DFT results

HISS gives H interstitial in amorphous In-W-Zn-O (In:W:Zn = 3:1:2) (18 sampled sites that can trap electrons, Fermi level at the conduction band minimum) (remark: a learned potential made the glass; not checked against measurements; single trapped electrons weren't searched, and may be lower in hybrids) a proportion of sites with equilibrium charge state -1 of 83 % and a proportion of sites with equilibrium charge state +1 of 17 %.